First-principles data

Si(111) slab with a single H atom adsorbed on every top-layer atom, loss peak (mostly the Si-H stretch of SiH bonded to three Si) in the infrared difference spectrum (after less before, reacting groups only, field normal to the surface, 20 cm-1 line width) of the step Si-H* + Hf(NEtMe)4 → Si-Hf(NEtMe)3* + HNEtMe, in-plane cell area of 1.2 nm²; r²SCAN+rVV10 (remark: not checked against measurements; this method's intensities are noisy on Si and Ge, and weak ones by twofold or more; the product may have lower forms); magnitude of the negative IR difference peak per cell, as the intensity of one line of equal height: 77 km/mol